amorphous InGaZnO4, O atom (bonded to 3 In and 1 Ga; 3.98 Å from the defect) at interstitial H (charge -1; as H on metal; nearest metals Zn at 1.7 Å, In at 1.9 Å, Zn at 2.4 Å, In at 3.1 Å and Ga at 3.5 Å) / HSE06 on r2SCAN geometries (remark: such values missed their lab check; a learned potential made the glass; usually not the lowest form at this charge) / ¹⁷O NMR quadrupolar coupling parameter C_Q -2.64 MHz